Computed values

Crystal; Space group; Method; Result; measured
O4RhRu; #65; r²SCAN; "density 7.14 g/cm³; cohesive energy 4.95 eV/atom; states at Fermi level 0.349 per eV per atom"; -
Sr5PtCdTl; Ima2; r²SCAN; "density 5.52 g/cm³; cohesive energy 2.72 eV/atom; states at Fermi level 0.649 per eV per atom"; -
four-layer hexagonal BaO3Ru; -; PBE; "density 6.87 g/cm³; cohesive energy 5.41 eV/atom; states at Fermi level 0.49 per eV per atom"; -
Fe2V4O13; C2/m; r2SCAN+U; density 3.78 g/cm³; Fe2V4O13 (phase not stated): density = 3.12 g/cm³ (crystalline phase)
Ga2Mn5O12Pt; #71; r²SCAN; "density 6.73 g/cm³; cohesive energy 4.82 eV/atom; states at Fermi level 0.13 per eV per atom"; -
Ta4WGe3; I4/mcm; r²SCAN; "density 14.40 g/cm³; energy above competing phases 38 meV/atom; cohesive energy 6.73 eV/atom; states at Fermi level 0.47 per eV per atom"; -
Co4O8Rb3; #5; r2SCAN+U; density 4.00 g/cm³; -
Cl6HgPdRb2; #87; r2SCAN+rVV10; "density 4.13 g/cm³; energy above competing phases 13 meV/atom; cohesive energy 2.90 eV/atom"; -